Computed values

Within rev-vdW-DF2//r2SCAN+rVV10, the reaction [C2H3O2]* + Mo(CO)6 → [C2H3O2]Mo(CO)5* + CO at a full inhibitor layer of acetic acid (bound by AcOH → C2H3O2* + ½ H2; 5.6 per nm²) on clean TiN(100) (1.78 nm² cell) (remark: not checked against measurements; other bonds change too) is found to have an E$_{TS}$ relative to the separated reactants of 2.04 eV, an activation barrier relative to the adsorbed state of 2.40 eV, a reaction energy from the separated reactants to the adsorbed products of 1.32 eV and a reaction energy including product desorption, relative to the separated reactants of 1.33 eV.